Calculated properties

1. PdAl5 (space group I4/mcm): HISS N(E) within ~0.4 eV of E_F 0.204 states/eV per atom